diffusion of chlorine along the Σ3 (112)[1-10] symmetrical tilt grain boundary in face-centered cubic rhodium was studied in RPBE (remark: the same calculation in r2SCAN missed its lab check), where its segregation energy from its most stable site in bulk Rh (negative if bound) equals -1.03 eV.